{"formula": "palmierite-type Nb2Ba3O8", "sg": "R-3m, No. 166", "xc": "DFT-r2SCAN", "shear modulus [GPa]": 28, "E [GPa]": 73}